At the r²SCAN+rVV10 level, Al3Sc6InGa2N12 (P-1) (remark: doubtful: it includes the strain energy of another functional's geometry) shows an enthalpy of mixing ΔH_mix from the P2/m end members AlSc2InN4 and AlSc2GaN4 of 7.260 meV atom⁻¹.